Cr3Si (Pm-3n), randomly placed Si atoms on Cr sites, 6.2 per 100 lattice sites, or 8% of the Cr sites, begun with parallel moments, atoms at rest, averaged over directions; LDA + Kubo-Greenwood on PBEsol geometries; residual resistivity of one spin channel alone (spin parallel to the starting moments): 150 μΩ cm; residual resistivity of one spin channel alone (spin antiparallel to the starting moments): 150 μΩ cm
Co₂Si (Pnma), randomly distributed O interstitials, 12.0 per 100 host sites, ferromagnetic initial configuration, static lattice, directionally averaged; PBEsol + Kubo-Greenwood (remark: not checked against measurements; may be somewhat high, as the method gives the perfect crystal a resistivity too; the host has few or slow carriers, so it may be off severalfold; any ferromagnetism of this host is weak, and may not be real); residual resistivity of one spin channel alone (spin parallel to the starting moments): 350 μΩ cm; residual resistivity of one spin channel alone (spin antiparallel to the starting moments): 460 μΩ cm